Simulation summary

crystal	space group	functional	result
orthorhombic Cs1 Mn1 Te3 Tm1	Cmcm	r2SCAN+rVV10	size of the spin moment μ_S per manganese atom with spin-orbit interaction, neglecting 4f moments 4.25 Bohr magnetons
orthorhombic Dy1 Pa1 Po4	Imm2	r2SCAN+rVV10	size of the spin moment μ_S per protactinium atom with spin-orbit interaction, neglecting 4f moments 0.92 Bohr magnetons
triclinic Cu1 Er2 O14 S2 Te2	P-1	r2SCAN+U	size of the spin moment μ_S per copper atom with spin-orbit interaction, neglecting 4f moments 0.75 Bohr magnetons
Tl2Tm2PaSe6	C2/m	r2SCAN+rVV10	size of the spin moment μ_S per protactinium atom with spin-orbit interaction, neglecting 4f moments 0.93 Bohr magnetons; total spin moment without the 4f contribution (with SOC) 0.95 μB per formula unit
monoclinic F7 Ho1 Ir1	P2_1	r2SCAN meta-GGA	size of the spin moment μ_S per iridium atom with spin-orbit interaction, neglecting 4f moments 0.30 Bohr magnetons; total spin moment without the 4f contribution (with SOC) 0.61 μB per formula unit
rhombohedral Er3 Pa1 S8 Tl3	R-3m	r2SCAN+rVV10	size of the spin moment μ_S per protactinium atom with spin-orbit interaction, neglecting 4f moments 0.85 Bohr magnetons; total spin moment without the 4f contribution (with SOC) 0.06 μB per formula unit
triclinic Cu1 Ho2 O14 S2 Te2	P-1	r2SCAN+U	size of the spin moment μ_S per copper atom with spin-orbit interaction, neglecting 4f moments 0.75 Bohr magnetons
Cs2Sm2USe6	C2/m	r2SCAN+rVV10	size of the spin moment μ_S per uranium atom with spin-orbit interaction, neglecting 4f moments 1.88 Bohr magnetons
rhombohedral O4 Pm1 Pu1	R-3m	r2SCAN+U	size of the spin moment μ_S per plutonium atom with spin-orbit interaction, neglecting 4f moments 2.73 Bohr magnetons; total spin moment without the 4f contribution (with SOC) 2.90 μB per formula unit
K4Dy3PuS8	R-3m	r2SCAN+rVV10	size of the spin moment μ_S per plutonium atom with spin-orbit interaction, neglecting 4f moments 4.54 Bohr magnetons; total spin moment without the 4f contribution (with SOC) 4.85 μB per formula unit
rhombohedral Ni2 O6 Sb1 Tm1	R3	r2SCAN+U	size of the spin moment μ_S per nickel atom with spin-orbit interaction, neglecting 4f moments 1.69 Bohr magnetons
rhombohedral Bi1 Ni2 O6 Tb1	R3	r2SCAN+U	size of the spin moment μ_S per nickel atom with spin-orbit interaction, neglecting 4f moments 1.69 Bohr magnetons
tetragonal Ba2 O6 Pr1 U1	I4/m	r2SCAN+U	size of the spin moment μ_S per uranium atom with spin-orbit interaction, neglecting 4f moments 0.89 Bohr magnetons
Sr2SmCu2TaO8	P4/mmm	r2SCAN meta-GGA	size of the spin moment μ_S per copper atom with spin-orbit interaction, neglecting 4f moments 0.51 Bohr magnetons
monoclinic Na2 Pa1 S6 Sm2	C2/m	r2SCAN+rVV10	size of the spin moment μ_S per protactinium atom with spin-orbit interaction, neglecting 4f moments 0.86 Bohr magnetons; total spin moment without the 4f contribution (with SOC) 0.95 μB per formula unit
Nd3Tl	Pm-3m	r2SCAN meta-GGA	size of the spin moment μ_S per neodymium atom with spin-orbit interaction, neglecting 4f moments 0.28 Bohr magnetons; total spin moment without the 4f contribution (with SOC) 1.26 μB per formula unit
rhombohedral Cs3 Np1 Pm3 S8	R-3m	r2SCAN+rVV10	size of the spin moment μ_S per neptunium atom with spin-orbit interaction, neglecting 4f moments 2.81 Bohr magnetons
monoclinic Na1 Nd2 O6 Os1	P2_1/c	r2SCAN meta-GGA	size of the spin moment μ_S per osmium atom with spin-orbit interaction, neglecting 4f moments 1.34 Bohr magnetons; total spin moment without the 4f contribution (with SOC) 0.07 μB per formula unit
monoclinic O12 Pt2 Sm5	C2/m	r2SCAN meta-GGA	size of the spin moment μ_S per platinum atom with spin-orbit interaction, neglecting 4f moments 0.14 Bohr magnetons; total spin moment without the 4f contribution (with SOC) 0.76 μB per formula unit
tetragonal Fe13 Pr6 Tl1	I4/mcm	r2SCAN meta-GGA	size of the spin moment μ_S per praseodymium atom with spin-orbit interaction, neglecting 4f moments 0.31 Bohr magnetons; total spin moment without the 4f contribution (with SOC) 30.12 μB per formula unit
rhombohedral O12 Pm6 Re1	R-3	r2SCAN meta-GGA	size of the spin moment μ_S per rhenium atom with spin-orbit interaction, neglecting 4f moments 0.38 Bohr magnetons; total spin moment without the 4f contribution (with SOC) 0.77 μB per formula unit